DFT results

Compound & Space group & Theory & Result \\
\hline
orthorhombic Y2NiAl2 & Immm, #71 & r2SCAN meta-GGA & abs. cross section per particle volume (small sphere in water, 400–700 nm) 19 μm²/μm³; abs. cross section per particle volume (small sphere in water, 700–1350 nm) 6.5 μm²/μm³ \\
monoclinic HgCdBr3 & C2/m, #12 & r2SCAN+rVV10 & shortest Hg–Br distance 2.57 Å; shortest Cd–Br distance 2.70 Å \\
trigonal Tl3PbMn2Cl9 & P-3m1, #164 & r2SCAN+U+rVV10 & mn* parallel to the (001) plane 0.87 m_0; conduction-band effective mass along c 0.86 m_0 \\
rhombohedral Rb4Y3SbS8 & R-3m, #166 & r2SCAN+rVV10 & E_form -1.84 eV atom⁻¹ \\